DFT results

MACE-MPA-0 (machine-learned potential) gives LaPtNiSi2 in I4mm a volume of 17.7 Å³ per atom.
DFT-PBE predicts that Lu2CoAl8 in P4/mmm (at 6 GPa) has a calculated band gap of 0.00 eV.
RPBE gives Cs2Zn3GeAs4 in C222 a density of states within about 0.2 eV of the Fermi level of 0.109 states/eV per atom.
PET-MAD-S 1.6 (machine-learned potential) predicts that BaHfAsBi in R3m has a volume of 30.0 Å³ per atom.
DFT-r2SCAN gives Na6AsPO8 in P23 (at 7.5 GPa) a mean electron mass of 0.48 electron masses.
PBE+U predicts that NaMnWO4 in P4122 has a largest spin moment on one atom of 4.580 μB.
DFT-PBEsol predicts that YScIn2N4 in P2/m has a shortest distance from Y to its first shell of neighbours of 2.337 Å and a longest distance from Y to its first shell of neighbours of 2.342 Å.
DFT-PBEsol predicts that Ni8SiGe3 in P-6m2 (remark: doubtful: it includes the strain energy of another functional's geometry) has an energy of formation of -0.38 eV per atom.